Calculated properties

At the r2SCAN+rVV10 on r2SCAN geometries level, one impact of a neutral 25 eV Xe atom on Si(100)-(2×1), with one Cl on each dimer atom (incident along the normal, on a line that passes 1.91 Å from Si 1.2 Å below the top and 0.14 Å from Si 2.5 Å below the top, slab at 0 K) (remark: not checked against measurements; not converged with the k-mesh; a longer run might end differently; one trajectory, not a mean) shows a ΔE_lasting = E(relaxed slab with Xe) + E(whatever left it, at rest) − E(untouched slab) − E(free Xe) of 7.72 eV.

At the DFT-r2SCAN level, one impact of a neutral 25 eV Kr atom on Mo(110), with half a layer of O in threefold hollows (2×1) (incident along the normal, aimed at a point 0.1 Å from the highest Mo atom, on a line that passes 1.77 Å from O 1.1 Å above the top and 1.78 Å from O 1.1 Å above the top, slab at 0 K) (remark: not checked against measurements; one trajectory, not a mean) shows a post-impact energy of the relaxed slab and all species leaving it, kinetic energy excluded, with respect to the original slab and the isolated projectile of 0.43 eV.

At the PBEsol on r2SCAN geometries level, one impact of a neutral 50 eV Ar atom on amorphous SiO2 with 2.1 OSiMe3 and 2.1 OH groups per nm² (incident along the normal, aimed at a point 0.1 Å from the highest Si atom, on a line that passes 1.55 Å from H 1.8 Å above the top and 1.67 Å from H 1.9 Å above the top, slab at 0 K) (remark: not checked against measurements; a longer run might end differently; one trajectory, not a mean; a learned potential made the glass) shows a post-impact energy of the relaxed slab and all species leaving it, kinetic energy excluded, with respect to the original slab and the isolated projectile of 3.81 eV.

At the DFT-r2SCAN level, one impact of a neutral 25 eV Kr atom on Cl/Si0.5Ge0.5(100)-(2×1) at a coverage of 1 Cl per dimer atom (incident along the normal, aimed at a point 0.1 Å from the highest Si atom, on a line that passes 0.64 Å from Cl 1.9 Å above the top and 0.10 Å from Si at the top, slab at 0 K) (remark: not checked against measurements; one trajectory, not a mean) shows a post-impact energy of the relaxed slab and all species leaving it, kinetic energy excluded, with respect to the original slab and the isolated projectile of 5.27 eV.